trigonal GeSi2 [P-3m1, No. 164] (at a pressure of 0.5 GPa) was studied in r2SCAN meta-GGA, where its lowest optical phonon frequency at Γ (imaginary shown as negative) equals 79.60 cm⁻¹, its orientation-averaged phonon thermal conductivity at room temperature equals 81.58 W/(m K), its lattice contribution to the thermal conductivity normal to the c axis at room temperature equals 88.44 W/(m K), its κph ∥ c at room temperature equals 67.86 W/(m K) and its average κL at room temperature (isotopically pure) equals 94.58 W/(m K). Within rVV10, rhombohedral H4GeNCl3 [R3, No. 146] (at a pressure of 0.5 GPa) (remark: doubtful: it relaxed to a cell whose proportions differ from the given one's by over 8%) is found to have a lowest optical phonon frequency at Γ (imaginary shown as negative) of 66.43 cm⁻¹. tetragonal V4Rh [I4/m, No. 87] (lattice fixed to that of Ta4Rh) was studied in r2SCAN meta-GGA, where its lowest optical phonon frequency at Γ (imaginary shown as negative) equals 71.36 cm⁻¹. trigonal GaSbSSe2 [P3m1, No. 156] was studied in optPBE-vdW, where its lowest optical phonon frequency at Γ (imaginary shown as negative) equals -33.39 cm⁻¹. Within DFT-LDA, hexagonal TiSe [P63/mmc, No. 194] (uniaxial strain ∥ [0001]: +0.5%) is found to have a lowest optical phonon frequency at Γ (imaginary shown as negative) of 177.3 cm⁻¹. monoclinic Pb2BiSbSe5 [Cm, No. 8] was studied in PET-MAD-S 1.6 (machine-learned potential), where its lowest optical phonon frequency at Γ (imaginary shown as negative) equals -95.49 cm⁻¹. cubic NaSrBi [F-43m, No. 216] was studied in PBEsol+D3, where its lowest optical phonon frequency at Γ (imaginary shown as negative) equals 112.8 cm⁻¹. KLa2NbO6 [C2/m] (-2% biaxial strain in the (001) plane) was studied in DFT (PBEsol), where its lowest optical phonon frequency at Γ (imaginary shown as negative) equals 98.76 cm⁻¹.